Calculations on orthorhombic La6MgSi2 (Immm, #71) with DFT (r2SCAN) yield a shear modulus μ of 22 GPa and an elastic modulus (E) of 56 GPa. With r2SCAN+rVV10, we obtain for trigonal NaNb2Te4 (P3m1, #156) a calculated density of 6.28 g/cm^3, an energy relative to competing phases of 51 meV per atom, a cohesive energy of 4.16 eV/atom and a total density of states (TDOS) at E_F of 0.59 per eV per atom.